Simulation summary

Mn3Ga4 (R-3m) by hybrid DFT (HSE06) -> net magnetic moment μ 1.50 μB/atom
orthorhombic GdRu$_2$B$_2$ (Fddd, no. 70), (001) facet, film 4.9 angstroms in thickness by hybrid DFT (HSE06) -> net magnetic moment μ 1.41 μB/atom
CrMnAl (I4mm), (100) surface, 4.2 Å film by DFT-PBEsol (remark: doubtful: the cell's symmetry or starting geometry may have kept it from a lower structure) -> net magnetic moment μ 0.47 μB/atom
Cs2TlMnCl6, (110) film, about 8 Å thick (on the ordered crystal's own axes), with F for the outermost Cl by hybrid DFT (HSE06) -> net magnetic moment μ 0.40 μB/atom